Simulation summary

1. the transition state in the aqueous cleavage of the Ge-Si bond of GeH(SiH3)2-SiH3 (a cluster model of SiGe) by acid hydrolysis with H3O⁺, 3 further explicit waters, etchant at 1 mol/L, direct path with no adduct; at this point: Ge-O forms, Ge-Si breaks and 2 H transfers: B3LYP-D4/C-PCM interatomic distance r(Ge-Si) for the bond to the departing group 2.697 Å, magnitude of the imaginary vibrational frequency 1372 1/cm, germanium–oxygen separation along the forming bond 2.567 Å, angle θ between the incipient bond and the bond to the leaving group (LG) 170 degrees
2. intermediate in the aqueous cleavage of the Ge-Si bond of Ge(SiH3)2(OH)-SiH3 (a cluster model of SiGe) by HF2⁻ with NH4⁺, 3 further explicit waters, etchant at 1 mol/L, its parts already together, direct path with no adduct; at this point: with the bond broken and a new group on the center: B3LYP-D4/C-PCM interatomic distance r(Ge-Si) for the bond to the departing group 5.096 Å, new Ge–F bond length 1.839 Å, ∠(new ligand–central atom–leaving group) 79 degrees
3. second transition state in the aqueous oxidation of the Ge-Si bond of GeH(SiH3)(OH)-SiH3 (a cluster model of SiGe) by H2O2 with HCl, 3 further explicit waters, etchant at 1 mol/L, its parts already together, multistep oxidation; at this point: Ge-Si breaks: B3LYP-D4/C-PCM interatomic distance r(Ge-Si) for the bond to the departing group 2.543 Å, magnitude of the imaginary vibrational frequency 121 1/cm
4. SiGe cluster model Ge(SiH3)(OH)2-SiH3 in the intermediate state of its Ge–Si bond-breaking reaction with HF in water, 4 further explicit waters, etchant at 1 mol/L, direct path with no adduct; at this point: with the bond broken and a new group on the center: B3LYP-D4/C-PCM interatomic distance r(Ge-Si) for the bond to the departing group 4.085 Å, new Ge–F bond length 1.779 Å, ∠(new ligand–central atom–leaving group) 148 degrees
5. third transition state in the aqueous oxidation of the Ge-Si bond of Ge(SiH3)(OH)2-SiH3 (a cluster model of SiGe) by H2O2 with NH3, 3 further explicit waters, etchant at 1 mol/L, its parts already together, multistep oxidation; at this point: Ge-O forms, O-O breaks and H transfer: B3LYP-D4/C-PCM interatomic distance r(Ge-Si) for the bond to the departing group 3.034 Å, magnitude of the imaginary vibrational frequency 63 1/cm, germanium–oxygen separation along the forming bond 2.697 Å, angle θ between the incipient bond and the bond to the leaving group (LG) 34 degrees
6. the first transition state in the aqueous cleavage of the Ge-Si bond of GeH(OH)2-SiH3 (a cluster model of SiGe) by water (helped by H3PO4), 3 further explicit waters, etchant at 1 mol/L, direct path with no adduct; at this point: Ge-O forms, Ge-Si breaks and H transfer: B3LYP-D4/C-PCM interatomic distance r(Ge-Si) for the bond to the departing group 3.381 Å, magnitude of the imaginary vibrational frequency 103 1/cm, germanium–oxygen separation along the forming bond 1.814 Å, angle θ between the incipient bond and the bond to the leaving group (LG) 165 degrees